Relaxed structures from a DFT study of interstitial Li at the threading screw (c-type) dislocation in AlN (P63mc)

They can include metastable forms and reference structures, such as a clean host or a free molecule. Learned potentials proposed many of the starting structures, and made any amorphous part.

The defect in the dipole's cell (Al336LiN336, charge -3), relaxed in r2SCAN:
673
Lattice="17.0646 -18.8737 2.4891 20.2065 18.8737 -2.4891 0 0 9.9566" pbc="T T T"
N 26.633 11.669 -1.442
N 15.844 14.339 -1.362
N 17.379 11.683 -1.342
N 23.547 11.7 -1.255
N 20.457 11.701 -1.221
N 18.911 14.415 -1.142
N 22.009 14.411 -1.09
Al 14.228 9.893 -1.012
Al 26.664 9.874 -0.885
N 20.458 17.117 -0.86
Al 15.795 7.233 -0.801
Al 17.35 9.894 -0.762
Al 15.798 12.552 -0.843
Al 25.094 7.2 -0.734
Al 20.448 9.897 -0.653
Al 23.553 9.898 -0.695
Al 25.121 12.584 -0.705
Al 18.889 7.196 -0.621
Al 21.994 7.197 -0.597
Al 18.899 12.597 -0.647
Al 22.009 12.595 -0.599
Al 17.336 15.29 -0.576
Al 17.324 4.506 -0.509
Al 23.548 4.498 -0.464
Al 20.431 4.504 -0.414
Al 20.458 15.288 -0.44
Al 15.776 1.816 -0.221
Al 18.872 1.817 -0.157
Al 25.09 1.779 -0.209
Li 27.911 1.983 -0.174
Al 21.971 1.812 -0.142
N 4.92 4.521 -0.149
Al 1.824 0.888 0.028
Al 4.911 0.89 0.026
N 9.291 2.141 0.048
Al 32.863 0.904 0.082
Al 35.998 0.88 0.058
N 32.833 4.489 0.139
N 7.972 4.65 0.053
Al 17.299 -0.874 0.164
Al 20.417 -0.876 0.157
Al 23.524 -0.875 0.216
Al 7.942 0.955 0.154
N 28.033 -2.031 0.317
Al 14.142 -0.878 0.308
Al 26.591 -0.873 0.409
Al 6.47 3.601 0.429
N 9.594 7.235 0.397
Al 15.763 -3.574 0.548
Al 25.073 -3.58 0.619
Al 10.995 1.475 0.562
N 11.135 4.557 0.563
N 11.153 9.905 0.564
N 29.773 -4.504 0.707
N 29.687 4.426 0.654
Al 31.314 3.482 0.792
Al 9.449 3.788 0.826
Al 7.984 6.361 0.792
N 12.707 7.221 0.771
Al 26.604 -6.324 0.943
Al 12.678 -3.595 0.866
Al 29.694 -1.372 0.927
N 28.181 7.171 0.869
N 14.258 9.906 0.889
N 7.956 -4.522 1
Al 28.091 -3.713 1.048
N 31.476 -1.938 1.03
N 12.792 1.974 1.007
N 26.629 9.867 1.015
N 9.514 -1.826 1.062
N 14.283 4.572 1.113
N 15.814 7.223 1.097
N 17.361 9.906 1.137
N 15.812 12.598 1.053
Al 11.127 -6.306 1.174
N 26.581 4.492 1.158
Al 29.773 6.236 1.24
Al 11.111 6.314 1.175
N 25.06 7.195 1.162
N 20.445 9.903 1.247
N 23.533 9.903 1.205
N 25.091 12.596 1.197
Al 9.567 -9.003 1.303
Al 29.737 -6.299 1.293
N 4.901 -4.475 1.302
N 18.891 7.189 1.278
N 21.979 7.191 1.305
Al 12.671 9.002 1.332
N 18.906 12.616 1.253
N 21.997 12.61 1.301
N 17.357 15.326 1.318
Al 9.548 -3.649 1.441
N 17.325 4.477 1.391
N 23.51 4.482 1.438
Al 8.009 -6.313 1.525
N 6.454 -1.771 1.464
N 34.404 -1.73 1.535
N 20.417 4.479 1.488
Al 28.22 8.964 1.452
Al 14.226 11.691 1.477
N 20.457 15.312 1.458
Al 31.322 -3.668 1.593
N 3.364 -1.763 1.613
Al 12.685 3.681 1.553
Al 14.229 6.346 1.599
Al 26.639 6.298 1.645
Al 15.785 9.011 1.634
Al 26.654 11.648 1.642
N 15.699 1.756 1.675
N 18.839 1.774 1.743
N 24.947 1.763 1.691
Al 28.126 3.616 1.702
Al 25.097 8.987 1.717
Al 17.343 11.693 1.736
Al 15.781 14.386 1.699
N 21.927 1.774 1.761
N 27.88 1.787 1.822
Al 17.321 6.298 1.844
Al 18.889 8.993 1.81
Al 21.995 8.995 1.841
Al 23.556 11.692 1.823
Al 6.482 -3.6 1.858
Al 10.879 -0.951 1.862
N 1.808 0.931 1.928
N 4.897 0.939 1.929
Al 20.431 6.297 1.947
Al 23.538 6.297 1.892
Al 20.447 11.696 1.855
Al 18.89 14.397 1.932
Al 3.37 -3.591 2.028
N 35.966 0.94 1.95
N 7.911 0.953 2.007
N 32.753 1.023 2.014
Al 15.736 3.614 1.976
Al 25.072 3.596 2.023
Al 22.01 14.389 1.987
Al 7.983 -0.881 2.1
N 17.295 -0.924 2.059
N 20.414 -0.92 2.06
N 23.526 -0.928 2.126
Al 32.795 -0.889 2.136
Al 18.855 3.606 2.134
N 14.117 -0.933 2.217
Al 29.219 0.622 2.207
N 10.795 0.767 2.171
Al 21.968 3.605 2.152
Al 20.455 17.078 2.215
N 18.882 -14.367 2.287
N 18.87 -3.602 2.32
N 21.981 -3.604 2.35
N 26.619 -0.968 2.304
Al 1.817 -0.903 2.315
Al 4.933 -0.904 2.268
Al 35.961 -0.9 2.3
Al 13.981 1.012 2.321
N 6.478 3.635 2.335
N 15.764 -14.367 2.362
N 15.755 -3.61 2.445
Al 17.257 0.92 2.407
Al 20.385 0.917 2.447
Al 26.402 0.871 2.433
N 17.326 -11.685 2.49
N 20.433 -11.668 2.469
N 18.879 -8.982 2.528
N 17.322 -6.295 2.523
N 20.43 -6.284 2.48
N 25.091 -3.618 2.525
Al 23.461 0.918 2.469
N 23.523 -11.626 2.595
N 15.775 -9.01 2.632
N 21.982 -8.964 2.57
N 23.541 -6.289 2.589
Al 3.369 1.786 2.617
N 14.208 -11.684 2.661
N 14.223 -6.364 2.712
N 12.679 -3.754 2.746
Al 18.853 -1.769 2.736
Al 6.448 1.789 2.701
Al 34.403 1.788 2.675
N 9.573 3.679 2.674
N 31.301 3.673 2.719
N 8.029 6.332 2.69
Al 17.335 -15.29 2.816
Al 20.438 -15.291 2.807
N 25.097 -8.975 2.757
N 26.647 -6.309 2.844
Al 21.969 -1.774 2.766
Al 15.728 -1.747 2.806
N 29.713 -1.118 2.793
N 12.644 -9.008 2.875
N 28.174 -3.667 2.942
Al 25.078 -1.783 2.917
Al 9.54 1.794 2.921
Al 4.926 4.49 2.926
Al 14.231 -15.291 2.958
Al 18.888 -12.594 3.006
N 11.075 -11.698 2.968
Al 17.323 -4.471 3.015
Al 20.422 -4.467 2.971
Al 15.785 -12.595 3.098
Al 21.981 -12.581 3.058
Al 17.342 -9.9 3.141
Al 20.432 -9.881 3.112
Al 18.882 -7.178 3.098
Al 21.974 -7.168 3.136
N 11.086 -6.322 3.071
Al 23.522 -4.473 3.075
N 11.154 6.288 3.074
N 29.744 6.319 3.14
Al 23.516 -9.86 3.234
N 9.531 -9.006 3.201
Al 15.799 -7.215 3.214
N 29.775 -6.283 3.193
Al 14.26 -4.565 3.228
Al 8.012 4.507 3.179
Al 32.899 4.533 3.172
N 12.707 8.985 3.232
Al 12.671 -12.597 3.332
Al 14.233 -9.897 3.312
Al 25.067 -7.186 3.322
N 9.421 -3.763 3.32
Al 12.764 -2.013 3.327
Al 28.162 -1.842 3.339
Al 31.346 1.958 3.322
N 7.953 -6.344 3.425
Al 26.589 -4.512 3.371
N 12.711 3.57 3.413
N 28.186 8.984 3.352
N 14.264 11.68 3.376
Al 26.63 -9.867 3.49
Al 12.678 -7.212 3.477
N 31.323 -3.565 3.482
N 14.26 6.293 3.49
N 26.585 6.352 3.543
Al 9.571 7.191 3.473
N 15.811 8.99 3.531
N 26.636 11.674 3.541
Al 11.119 -9.912 3.604
Al 28.182 -7.182 3.619
N 11.026 -1.507 3.569
N 28.084 3.825 3.551
N 25.071 9.006 3.616
Al 11.121 9.891 3.644
N 17.373 11.683 3.633
N 15.849 14.368 3.585
Al 11.11 -4.505 3.653
Al 11.125 4.454 3.662
Al 29.752 4.55 3.735
N 17.346 6.274 3.743
N 18.905 8.981 3.709
N 21.992 8.99 3.742
N 23.548 11.707 3.723
Al 9.566 -7.215 3.817
Al 29.722 -4.5 3.788
N 6.43 -3.578 3.767
N 29.668 1.326 3.814
N 20.437 6.279 3.846
N 23.522 6.284 3.794
N 20.458 11.698 3.756
N 18.919 14.403 3.834
N 3.345 -3.568 3.928
N 15.782 3.562 3.866
N 25.06 3.577 3.928
Al 12.661 7.186 3.857
Al 28.209 7.195 3.939
N 22.016 14.411 3.888
N 7.954 -0.87 3.96
N 32.811 -0.814 4.041
N 18.874 3.577 4.031
Al 14.225 9.885 3.968
Al 7.973 -4.59 4.126
Al 9.371 -2.047 4.09
Al 31.127 -1.752 4.138
Al 27.951 2.031 4.143
N 21.968 3.578 4.051
Al 26.662 9.881 4.094
Al 15.795 12.57 4.12
N 20.477 17.11 4.116
N 1.808 -0.874 4.215
N 4.905 -0.871 4.169
N 35.964 -0.867 4.195
Al 14.164 4.475 4.168
Al 15.772 7.196 4.174
Al 25.079 7.229 4.247
Al 17.34 9.887 4.213
N 14.08 0.83 4.258
N 26.503 0.835 4.283
N 17.284 0.876 4.296
N 20.405 0.885 4.344
Al 26.586 4.614 4.277
Al 20.444 9.894 4.325
Al 23.548 9.907 4.284
Al 18.9 12.588 4.33
Al 25.124 12.592 4.273
Al 4.914 -4.495 4.38
N 23.496 0.886 4.37
Al 18.877 7.191 4.354
Al 21.986 7.199 4.382
Al 22.009 12.596 4.379
Al 17.35 15.272 4.402
N 3.399 1.817 4.516
Al 17.295 4.494 4.469
Al 23.533 4.502 4.51
Al 20.465 15.283 4.536
Al 6.486 -1.793 4.574
N 18.883 -1.802 4.637
Al 34.358 -1.784 4.582
N 6.53 1.82 4.604
N 34.496 1.853 4.562
Al 20.419 4.5 4.563
N 17.327 -15.251 4.716
N 20.436 -15.253 4.708
Al 3.374 -1.799 4.692
N 15.794 -1.827 4.707
N 22.006 -1.801 4.668
Al 15.664 1.794 4.681
N 14.215 -15.235 4.85
N 25.165 -1.803 4.824
Al 12.303 1.284 4.812
Al 18.832 1.809 4.807
Al 21.954 1.816 4.846
Al 25.061 1.816 4.824
N 9.713 1.908 4.78
N 4.951 4.51 4.829
N 18.888 -12.57 4.905
N 17.33 -4.503 4.915
N 20.442 -4.487 4.872
N 15.776 -12.567 4.997
N 21.992 -12.559 4.959
N 17.34 -9.892 5.04
N 20.442 -9.873 5.013
N 18.889 -7.187 4.999
N 21.997 -7.174 5.037
N 23.565 -4.485 4.979
Al 1.848 0.89 5.004
Al 4.965 0.885 5.012
Al 36.027 0.897 5.013
Al 17.329 -17.084 5.111
N 23.545 -9.863 5.133
N 15.796 -7.229 5.111
N 14.261 -4.617 5.126
Al 17.325 -0.873 5.141
Al 20.434 -0.875 5.137
Al 8.174 0.946 5.077
Al 33.009 0.941 5.149
N 8.071 4.534 5.069
N 32.944 4.655 5.065
N 12.661 -12.533 5.219
N 14.221 -9.879 5.209
N 25.108 -7.186 5.22
N 12.892 -2.101 5.164
Al 23.56 -0.87 5.198
N 31.622 2.136 5.172
N 26.679 -4.497 5.263
N 28.406 -1.761 5.284
Al 14.259 -0.942 5.305
Al 15.787 -14.39 5.446
Al 18.89 -14.391 5.365
N 26.664 -9.876 5.389
N 12.655 -7.218 5.378
Al 18.881 -3.568 5.397
Al 21.989 -3.565 5.429
Al 26.715 -0.822 5.395
Al 6.502 3.585 5.418
N 9.614 7.208 5.37
Al 20.438 -11.682 5.547
N 11.096 -9.887 5.503
N 28.226 -7.192 5.518
Al 15.778 -3.592 5.511
Al 11.229 -1.21 5.523
N 11.155 9.892 5.542
Al 17.344 -11.694 5.569
Al 18.889 -8.979 5.606
Al 17.339 -6.28 5.597
Al 20.435 -6.266 5.559
N 11.089 -4.532 5.557
Al 25.098 -3.557 5.618
Al 29.87 1.538 5.636
N 11.217 4.503 5.569
N 29.754 4.551 5.613
Al 14.242 -11.677 5.731
Al 23.526 -11.669 5.682
Al 15.801 -9.003 5.712
Al 21.982 -8.967 5.651
N 9.533 -7.212 5.716
Al 23.537 -6.265 5.67
N 29.798 -4.511 5.68
Al 9.604 3.539 5.741
Al 25.083 -8.978 5.836
Al 14.263 -6.35 5.802
Al 31.455 3.853 5.835
Al 8.027 6.297 5.759
N 12.711 7.204 5.754
N 28.177 7.205 5.844
Al 26.636 -6.282 5.919
Al 12.757 -3.747 5.904
N 9.442 -1.893 5.913
N 14.26 9.889 5.867
Al 11.127 -11.678 6.046
Al 12.681 -9 5.953
N 7.983 -4.53 6.025
Al 28.204 -3.558 5.975
N 26.635 9.896 5.994
N 15.839 12.55 6.02
Al 11.124 -6.312 6.132
N 31.369 -1.805 6.094
N 28.097 1.941 6.054
N 14.293 4.512 6.062
Al 11.123 6.278 6.147
N 15.818 7.205 6.069
N 25.062 7.219 6.146
N 17.369 9.886 6.111
N 26.565 4.564 6.153
Al 29.775 6.309 6.243
N 20.45 9.9 6.226
N 23.535 9.912 6.184
N 18.916 12.604 6.232
N 25.101 12.61 6.174
Al 9.569 -8.998 6.277
Al 29.737 -6.291 6.282
N 4.909 -4.465 6.28
N 18.898 7.185 6.255
N 21.985 7.191 6.283
Al 12.673 8.989 6.309
N 22.004 12.611 6.279
N 17.377 15.3 6.311
N 17.345 4.484 6.371
N 23.527 4.476 6.412
Al 28.22 8.989 6.432
Al 14.235 11.674 6.447
N 20.469 15.308 6.436
Al 8.018 -6.32 6.517
Al 9.583 -3.62 6.468
Al 31.323 -3.635 6.505
N 34.444 -1.775 6.484
N 6.502 -1.734 6.476
N 12.878 1.792 6.547
Al 12.729 3.636 6.548
N 20.436 4.477 6.465
Al 14.236 6.31 6.546
N 3.383 -1.761 6.594
N 15.854 1.772 6.579
Al 28.154 3.67 6.581
Al 15.788 8.996 6.606
Al 26.673 11.683 6.618
Al 29.875 -0.978 6.706
N 18.894 1.773 6.71
N 21.992 1.774 6.743
N 25.127 1.762 6.717
Al 26.642 6.339 6.654
Al 25.101 9.008 6.699
Al 17.36 11.666 6.714
Al 15.833 14.301 6.692
Al 6.496 -3.584 6.833
Al 17.33 6.299 6.823
Al 18.897 8.986 6.788
Al 22.001 8.996 6.82
Al 20.457 11.692 6.834
Al 23.565 11.7 6.801
N 1.855 0.929 6.903
N 4.963 0.939 6.907
N 36.058 0.936 6.914
Al 15.774 3.607 6.939
Al 20.439 6.295 6.924
Al 23.546 6.299 6.868
Al 18.911 14.383 6.913
N 17.363 -17.05 7.006
Al 3.377 -3.589 7.008
N 20.443 -0.919 7.038
N 33.108 0.913 6.992
N 8.168 1.017 6.996
Al 25.104 3.617 7.021
Al 22.023 14.39 6.965
Al 8.141 -0.902 7.069
N 17.325 -0.925 7.05
N 23.573 -0.922 7.093
Al 32.911 -0.908 7.115
Al 18.877 3.606 7.106
Al 21.989 3.606 7.135
N 14.228 -0.954 7.183
Al 11.654 0.508 7.197
Al 20.474 17.075 7.192
N 15.793 -14.354 7.345
N 18.9 -14.367 7.266
N 18.883 -3.604 7.297
N 21.998 -3.6 7.328
Al 1.835 -0.904 7.292
Al 4.961 -0.902 7.252
N 26.769 -0.941 7.291
Al 35.988 -0.904 7.263
N 30.202 0.782 7.253
Al 14.4 0.889 7.298
N 6.502 3.638 7.313
N 20.448 -11.673 7.448
N 15.771 -3.621 7.417
Al 17.349 0.921 7.393
Al 20.437 0.919 7.423
Al 23.563 0.924 7.439
N 17.341 -11.677 7.469
N 18.888 -8.982 7.506
N 21.994 -8.973 7.55
N 17.332 -6.295 7.499
N 20.439 -6.285 7.458
N 25.117 -3.595 7.511
Al 26.78 1.006 7.45
N 23.552 -11.662 7.578
N 14.242 -11.633 7.632
N 15.787 -8.991 7.611
N 23.551 -6.284 7.568
Al 3.409 1.786 7.591
Al 6.532 1.78 7.637
N 9.617 3.715 7.643
N 8.037 6.355 7.649
N 25.104 -8.987 7.733
N 14.228 -6.342 7.701
Al 18.879 -1.773 7.716
Al 22 -1.766 7.743
N 11.114 -1.158 7.711
Al 34.555 1.789 7.693
Al 31.621 1.885 7.689
N 31.359 3.727 7.678
Al 17.353 -15.288 7.797
Al 20.458 -15.292 7.784
N 26.653 -6.324 7.811
N 12.687 -3.726 7.785
Al 15.767 -1.782 7.818
Al 14.247 -15.262 7.922
N 12.653 -8.99 7.854
Al 20.435 -4.467 7.949
N 28.215 -3.689 7.862
Al 25.133 -1.734 7.879
Al 4.937 4.484 7.909
Al 18.898 -12.593 7.984
Al 21.994 -12.592 8.039
N 11.094 -11.658 7.954
N 11.086 -6.312 8.035
Al 17.336 -4.476 7.991
N 11.157 6.337 8.045
Al 15.798 -12.58 8.071
Al 17.348 -9.892 8.119
Al 20.439 -9.884 8.09
Al 18.889 -7.178 8.076
Al 21.983 -7.171 8.113
Al 23.539 -4.462 8.055
Al 8.02 4.542 8.117
N 29.74 6.28 8.141
Al 23.529 -9.882 8.209
N 9.533 -8.984 8.179
Al 15.806 -7.201 8.197
N 29.776 -6.304 8.182
Al 14.271 -4.54 8.236
Al 12.666 -1.905 8.196
Al 9.564 1.97 8.189
Al 32.92 4.527 8.204
N 12.71 9.001 8.209
Al 12.723 -12.507 8.322
Al 14.249 -9.867 8.293
Al 25.072 -7.195 8.294
Al 26.613 -4.527 8.313
N 28.187 8.972 8.333
N 14.267 11.683 8.348
N 7.987 -6.29 8.412
N 31.415 -3.725 8.396
N 9.546 -3.577 8.367
Al 28.112 -1.95 8.438
N 28.128 3.626 8.428
N 12.81 3.805 8.414
N 14.296 6.357 8.446
Al 26.635 -9.887 8.464
Al 12.681 -7.199 8.452
N 26.61 6.303 8.545
Al 9.565 7.211 8.451
N 15.822 9.01 8.506
Al 11.125 -9.881 8.586
Al 28.182 -7.194 8.6
Al 11.138 -4.524 8.649
N 29.865 -1.33 8.573
Al 11.135 4.548 8.637
N 25.078 8.99 8.596
Al 11.119 9.891 8.622
N 6.453 -3.554 8.727
N 11.263 1.358 8.706
Al 29.736 4.451 8.692
N 17.356 6.287 8.725
N 18.91 8.984 8.689
N 21.994 8.989 8.72
Al 9.575 -7.199 8.806
Al 29.75 -4.513 8.754
N 15.808 3.582 8.847
N 20.443 6.28 8.824
N 23.526 6.277 8.767
Al 12.676 7.212 8.826
N 3.36 -3.566 8.907
N 25.064 3.567 8.912
Al 28.218 7.175 8.928
N 32.922 -0.881 8.989
N 8.087 -0.833 8.978
N 18.891 3.58 9.006
N 21.977 3.579 9.033
Al 8.037 -4.496 9.073
Al 9.778 -1.762 9.068
N 4.936 -0.869 9.147
Al 30.032 0.513 9.136
N 14.342 0.858 9.138
Al 12.921 2.067 9.126
Al 31.491 -2.035 9.153
N 1.823 -0.875 9.192
N 35.992 -0.872 9.166
Al 26.677 4.497 9.21
Al 14.273 4.617 9.185
N 26.573 0.78 9.323
N 17.343 0.888 9.295
N 20.421 0.884 9.32
N 23.498 0.871 9.325
Al 4.939 -4.481 9.356
Al 6.556 -1.785 9.517
N 3.361 1.82 9.488
N 6.424 1.847 9.526
N 18.862 -1.803 9.616
N 21.978 -1.805 9.643
Al 34.425 -1.8 9.587
N 31.338 1.802 9.588
N 34.442 1.816 9.592
N 17.347 -15.252 9.698
N 20.454 -15.254 9.684
Al 3.395 -1.798 9.667
N 15.725 -1.811 9.718
N 14.237 -15.244 9.83
N 20.428 -4.488 9.85
N 25.08 -1.83 9.776
N 18.891 -12.568 9.884
N 21.996 -12.563 9.939
N 17.312 -4.495 9.894
N 15.781 -12.561 9.972
N 17.334 -9.884 10.019
N 20.438 -9.874 9.99
N 18.879 -7.184 9.977
N 21.986 -7.178 10.012
N 23.54 -4.499 9.954
Al 17.381 -17.086 10.092
N 23.537 -9.866 10.106
N 15.778 -7.204 10.093
N 14.213 -4.542 10.123
N 12.57 -1.863 10.093
N 12.679 -12.538 10.224
N 14.22 -9.874 10.192
N 25.086 -7.209 10.193
N 26.619 -4.582 10.212
Al 18.903 -14.389 10.343
Al 15.801 -14.382 10.417
N 26.659 -9.867 10.364
N 12.645 -7.21 10.352
Al 18.87 -3.567 10.376
Al 21.975 -3.568 10.405
Al 17.346 -11.689 10.547
Al 20.439 -11.683 10.526
N 11.093 -9.894 10.485
N 28.215 -7.197 10.501
Al 20.427 -6.266 10.536
N 11.069 -4.537 10.539
Al 18.886 -8.977 10.584
Al 21.977 -8.969 10.626
Al 17.331 -6.273 10.579
Al 23.524 -6.273 10.643
Al 14.252 -11.672 10.722
Al 23.525 -11.666 10.652
Al 15.795 -8.989 10.692
N 9.535 -7.212 10.704
Al 25.071 -8.987 10.813
Al 14.235 -6.309 10.777
Al 12.677 -8.996 10.933
Al 11.121 -11.694 11.029
N 17.332 -17.057 11.992
